compound  space group  case  theory  remark  magnetic moment [μB per atom]
rhombohedral CoTaO3  No. 148  -  SCAN+rVV10  -  0.40
PbCoCu$_2$O$_4$  P4/mmm  -  mTASK  -  0.31
Ba$_2$OsBiO$_6$  R$\bar{3}$  -1.5% [1$\bar{1}$00] uniaxial strain  r2SCAN+D3(BJ)  not the ground state  0.30
Ti$_2$AuAg$_3$  P4mm  keeping the Sc$_2$AuAg$_3$ lattice  hybrid DFT (HSE06)  -  0.34